{"formula": "BiLaOSe2", "sg": "No. 129", "xc": "r²SCAN+D4", "net magnetic moment [μB/atom]": 0.00}
{"formula": "URh2O6", "sg": "No. 162", "xc": "r²SCAN+rVV10", "net magnetic moment [μB/atom]": 0.00}